Calculated properties

When a neutral yttrium-site vacancy (site 2 of 2) in rhombohedral InSc₅Y₂N₈ (#160) (48-atom supercell, referenced to the pure elements) is calculated with DFT (PBEsol) (remark: doubtful), the ΔE_f is 8.57 eV.

When a neutral zirconium-site vacancy (site 2 of 2) in monoclinic NbTi₃Zr₂N₆ (#6) (24-atom supercell, referenced to the pure elements) is calculated with OFR2 (remark: doubtful: it includes the strain energy of another functional's geometry), the ΔE_f is 3.12 eV.